Cs2SrNb2O7 (C2/m) was studied in DFT-r2SCAN, where its volume equals 16.3 Å³/atom.